Simulation summary

Q: What does GGA-PBE give for Ga₄B₃P₇ in Cm (under uniaxial strain of +3% in the [001] direction)?
A: The lattice parameter along the a axis is 15.86 Å, the lattice constant b is 3.552 Å, the unit-cell parameter c is 9.093 Å, the calculated density is 3.725 g/cm^3, the average nearest-neighbour interatomic distance is 2.128 Å and the minimum first-shell coordination distance d_min of Ga is 2.294 Å.

Q: What does GGA-PBE give for Zn₃Mg₅S₈ in R3m (under 10 GPa pressure)?
A: The lattice parameter along the a axis is 3.515 Å, the unit-cell parameter c is 71.03 Å, the calculated density is 3.763 g/cm^3, the average nearest-neighbour interatomic distance is 2.500 Å, the minimum first-shell coordination distance d_min of Mg is 2.503 Å and the longest Mg bond length in the first coordination shell is 2.573 Å.